Formula	Symmetry	System	Functional	Remark	Result
Cu2ZnSnSe4	I-42m	electrons	r²SCAN+SOC	The undoped crystal's own electrons and holes change the coefficient by 10 μV/K or more up to 10¹⁸ per cm³ at 300 K, up to 10¹⁹ at 600 K and up to 10²⁰ at 900 K, and the second set's often at heavier doping and lower temperature too. Those values hang on the gap, and on giving electrons and holes the same relaxation time. r2SCAN usually makes a gap too narrow. HSE06 gives these bands a gap of 0.57 eV	highest power factor over relaxation time (300 K) 3.9 ×10¹⁰ W/(m K² s); highest power factor over relaxation time (600 K) 13 ×10¹⁰ W/(m K² s); highest power factor over relaxation time (900 K) 23 ×10¹⁰ W/(m K² s)
anti-Ruddlesden–Popper Ca4Bi2O	-	electrons in the conduction band	r²SCAN+SOC	The undoped crystal's own electrons and holes change the coefficient by 10 μV/K or more up to 10¹⁸ per cm³ at 900 K, and the second set's often at heavier doping and lower temperature too. Those values hang on the gap, and on giving electrons and holes the same relaxation time. r2SCAN usually makes a gap too narrow. HSE06 gives these bands a gap of 0.87 eV	highest power factor over relaxation time (with a coefficient of at least 100 microvolt per K, 300 K) 2.7 ×10¹⁰ W/(m K² s); highest power factor over relaxation time (with a coefficient of at least 100 microvolt per K, 600 K) 8.2 ×10¹⁰ W/(m K² s); highest power factor over relaxation time (with a coefficient of at least 100 microvolt per K, 900 K) 23 ×10¹⁰ W/(m K² s)
luzonite-type InGa3P4	P-43m	electrons	r²SCAN+SOC	-	highest power factor over relaxation time (300 K) 20 ×10¹⁰ W/(m K² s); highest power factor over relaxation time (600 K) 69 ×10¹⁰ W/(m K² s); highest power factor over relaxation time (900 K) 130 ×10¹⁰ W/(m K² s)
Zn2SeS	R3m	holes	r²SCAN+SOC	-	highest power factor over relaxation time (with a coefficient of at least 100 microvolt per K, 300 K) 5.3 ×10¹⁰ W/(m K² s); highest power factor over relaxation time (with a coefficient of at least 100 microvolt per K, 600 K) 22 ×10¹⁰ W/(m K² s)
orthorhombic NbSbO4	Pnna	hole transport	r²SCAN+SOC	-	highest power factor over relaxation time (300 K) 12 ×10¹⁰ W/(m K² s); highest power factor over relaxation time (600 K) 25 ×10¹⁰ W/(m K² s); highest power factor over relaxation time (900 K) 33 ×10¹⁰ W/(m K² s)
tetragonal MgZnSi2P4	I-4	electrons in the conduction band	HSE06+SOC	-	highest power factor over relaxation time (with a coefficient of at least 100 microvolt per K, 300 K) 2.5 ×10¹⁰ W/(m K² s); highest power factor over relaxation time (with a coefficient of at least 100 microvolt per K, 600 K) 23 ×10¹⁰ W/(m K² s); highest power factor over relaxation time (with a coefficient of at least 100 microvolt per K, 900 K) 48 ×10¹⁰ W/(m K² s)
β-TaON	-	electrons in the conduction band	HSE06+SOC	-	highest power factor over relaxation time (300 K) 5.5 ×10¹⁰ W/(m K² s); highest power factor over relaxation time (600 K) 18 ×10¹⁰ W/(m K² s); highest power factor over relaxation time (900 K) 34 ×10¹⁰ W/(m K² s)
monoclinic Pb2HgO2Cl2	C2/m	hole transport	HSE06+SOC	-	highest power factor over relaxation time (with a coefficient of at least 100 microvolt per K, 300 K) 4.1 ×10¹⁰ W/(m K² s)
hexagonal CaZnSi	P6_3/mmc	electrons in the conduction band	HSE06+SOC	-	highest power factor over relaxation time (300 K) 18 ×10¹⁰ W/(m K² s); highest power factor over relaxation time (600 K) 58 ×10¹⁰ W/(m K² s); highest power factor over relaxation time (900 K) 83 ×10¹⁰ W/(m K² s)
ε-Bi2O3	Pccn	electrons in the conduction band	r²SCAN+SOC	-	highest power factor over relaxation time (with a coefficient of at least 100 microvolt per K, 300 K) 4.0 ×10¹⁰ W/(m K² s)
orthorhombic SrCa3Te4	Cmmm	electrons in the conduction band	r²SCAN+SOC	-	highest power factor over relaxation time (300 K) 10 ×10¹⁰ W/(m K² s); highest power factor over relaxation time (600 K) 29 ×10¹⁰ W/(m K² s); highest power factor over relaxation time (900 K) 52 ×10¹⁰ W/(m K² s)
triclinic C6H6CdINO3	P-1	electrons in the conduction band	HSE06+SOC	The electrons are so heavy that they may hop rather than move in bands, which the calculation assumes	highest power factor over relaxation time (300 K) 4.7 ×10¹⁰ W/(m K² s); highest power factor over relaxation time (600 K) 4.6 ×10¹⁰ W/(m K² s); highest power factor over relaxation time (900 K) 4.3 ×10¹⁰ W/(m K² s)